Simulation summary

chalcopyrite AgGaS2
functional: r²SCAN+rVV10 with independent particles and HSE06's gap, where absorption reaches 1 per μm
optical absorption edge taken at α = 1 μm⁻¹: 2.42 eV